Calculated properties

Crystal & Space group & System & Method & Result \\
\hline
Hf2GeN4 & Cmmm & - & DFT (r2SCAN) & formation energy per atom -1.01 eV per atom \\
VMn4B3 & I4/mcm & (102) surface & DFT (r2SCAN) & work function Φ 4.34 eV \\